Computed values

Task: estimate the LDA result for CdHfZn (space group I4mm, No. 107).
Answer: heat of formation -0.14 eV per atom

Q: What does RPA@r²SCAN give for NaGeP (space group P3m1, No. 156)?
A: The heat of formation is -0.35 eV per atom.

Task: estimate the PBEsol result for Rb2K3AuO2Te (space group Pmm2).
Answer: heat of formation -1.05 eV per atom

Q: What does LDA give for Ba2HfZrN4 (space group I-4) (remark: doubtful: it includes the strain energy of another functional's geometry)?
A: The heat of formation is -1.56 eV per atom.

Q: What does PBEsol give for Nb4CN3 (space group Cmm2)?
A: The heat of formation is -1.08 eV per atom.

Q: What does PET-MAD-S 1.6 (machine-learned potential) give for CaMgS$_2$ (space group Cmcm, No. 63)?
A: The heat of formation is -2.01 eV per atom.

Q: What does r2SCAN give for InAl$_3$N$_2$As$_2$ (space group P3m1, No. 156)?
A: The heat of formation is -0.53 eV per atom.

Q: What does PBEsol give for InGaGe$_2$O$_7$ (space group Imma, No. 74)?
A: The heat of formation is -1.67 eV per atom.

Task: estimate the r2SCAN result for InGa3As2SbP (space group Pm).
Answer: heat of formation -0.33 eV per atom

Q: What does PBEsol give for NaK$_2$Cl$_3$ (space group I4/mmm, No. 139)?
A: The heat of formation is -1.92 eV per atom.

Task: estimate the r2SCAN result for anti-Ruddlesden–Popper Ca$_4$Bi$_2$O.
Answer: heat of formation -1.73 eV per atom

Task: estimate the LDA+SOC result for W2SiGe (space group P2/m) (remark: doubtful: it includes the strain energy of another functional's geometry).
Answer: heat of formation 0.31 eV per atom

Q: What does r2SCAN give for Li$_2$GaAlO$_4$ (space group I-4, No. 82)?
A: The heat of formation is -2.62 eV per atom.

Q: What does PET-MAD-S 1.6 (machine-learned potential) give for AgH$_3$NBr (space group P2$_1$/m, No. 11)?
A: The heat of formation is -0.43 eV per atom.

Task: estimate the r2SCAN result for TiWAl (space group P6$_3$/mmc, No. 194).
Answer: heat of formation -0.24 eV per atom

Q: What does HSE06 give for MnCoPtNi (space group Pmmm, No. 47)?
A: The heat of formation is -0.50 eV per atom.

Q: What does PBEsol give for In$_3$GaAl$_3$P$_7$ (space group R3m, No. 160)?
A: The heat of formation is -0.37 eV per atom.

Q: What does r²SCAN+rVV10 give for YCs$_2$BiSeS$_3$ (space group Pm, No. 6)?
A: The heat of formation is -1.58 eV per atom.

Q: What does PET-OMAD-S+D3(BJ) (machine-learned potential) give for InGa$_7$Se$_6$S$_2$ (space group P3m1, No. 156)?
A: The heat of formation is -0.54 eV per atom.

Q: What does r2SCAN give for La$_2$Sc$_2$Sn$_2$N (space group I4/mmm, No. 139)?
A: The heat of formation is -1.26 eV per atom.

Task: estimate the OFR2 result for HfAl$_2$Si (space group I-4m2, No. 119).
Answer: heat of formation -0.37 eV per atom

Q: What does r²SCAN+SOC give for TiIrAgCu (space group F-43m, No. 216)?
A: The heat of formation is -0.18 eV per atom.

Task: estimate the mBEEF result for Ag$_2$CuSbTe$_4$ (space group I-42m, No. 121) (remark: doubtful: it includes the strain energy of another functional's geometry).
Answer: heat of formation -0.11 eV per atom

Q: What does HSE06 give for Mg$_3$Sc$_4$Ta (space group P4/mmm, No. 123) (remark: doubtful: it includes the strain energy of another functional's geometry)?
A: The heat of formation is 0.01 eV per atom.